compound; case; theory; remark; result
bare molybdenum(110); "reaction Et2S → C4H9S* + H* (by C-H scission; Et2S = diethyl sulfide), 1.12 nm² supercell, gas pressure 10 Pa"; transition-state theory on r²SCAN+rVV10; "this method missed its lab check on sticking probabilities; assumes that the H is carried off"; "log10(r_net / s⁻¹) per site at 150 °C, competing reactions neglected 4.4; log10(r_net / s⁻¹) per site at 250 °C, competing reactions neglected 4.4; log10(r_net / s⁻¹) per site at 350 °C, competing reactions neglected 4.3; log10(r_net / s⁻¹) per site at 450 °C, competing reactions neglected 4.3"
gaseous OsO; name: osmium monoxide; ωB97X-D3(BJ); "a ground state's spin is unsure; lacks the spin-orbit correction"; "Hirshfeld partial charge on osmium 0.17 e; Hirshfeld partial charge on oxygen -0.17 e"